Computed values

Compound; Case; Functional; Remark; Oxygen-17 quadrupole coupling constant (QCC) [MHz]; Local spin population from Voronoi analysis [electrons]
monoclinic hafnium dioxide; Br-for-O substitution, charge +2, spin 1/2, on the O site with 3 Hf at a mean 2.08 Å, about C1 symmetry, nucleus: O with 3 Hf at 2.12 to 2.30 Å and 1 Br at 2.34 Å, with the most spin; r2SCAN on HSE06 geometries; this charge is never the stable one; -7.93; 0.513